ScYAs [P4/nmm], (101) face, 3.6 Å slab / PBEsol / density of states within about 0.2 eV of the Fermi level 1.519 states/eV per atom
ScAgGe [P-6m2], (11-20) surface, 10.8 Å film / optPBE-vdW / density of states within about 0.2 eV of the Fermi level 0.533 states/eV per atom
Mn2TiS4 [C2/m], (010) surface, 8.2 Å film / HSE06 / density of states within about 0.2 eV of the Fermi level 0.148 states/eV per atom / spin polarisation near the Fermi level 98.70 % / largest spin moment on one atom 4.112 μB
AlGa$_2$Zr$_6$ [P-62m] / r2SCAN / density of states within about 0.2 eV of the Fermi level 1.081 states/eV per atom
Rh$_6$Hf$_2$C [Fm-3m], (111) face, 13.7 Å slab / PBEsol / density of states within about 0.2 eV of the Fermi level 0.867 states/eV per atom
FePtO$_2$ [R-3m], (11-20) face, 8.3 Å slab / r2SCAN (remark: doubtful) / density of states within about 0.2 eV of the Fermi level 0.498 states/eV per atom
MoWGe$_2$Si$_2$ [Amm2] / r2SCAN / density of states within about 0.2 eV of the Fermi level 0.094 states/eV per atom
CoNiSi [Pnma], (110) surface, 5.9 Å film / vdW-DF-cx / density of states within about 0.2 eV of the Fermi level 1.045 states/eV per atom / spin polarisation near the Fermi level -40.47 % / largest spin moment on one atom 1.145 μB
RhIrTa [P6$_3$/mmc], (10-10) face, 15.2 Å slab / r2SCAN / density of states within about 0.2 eV of the Fermi level 0.647 states/eV per atom
Al$_2$YbGe$_2$, (0001)-oriented film, around 14 angstroms thick, outermost aluminum swapped out for gallium / HSE06 (remark: doubtful) / density of states within about 0.2 eV of the Fermi level 0.075 states/eV per atom
Ru$_2$Si, (010)-oriented film, thickness ≈ 8 Å / HSE06 / density of states within about 0.2 eV of the Fermi level 0.344 states/eV per atom
Al$_3$Ir$_2$La [Cmcm], (110) face, 18.5 Å slab / N12 / density of states within about 0.2 eV of the Fermi level 0.541 states/eV per atom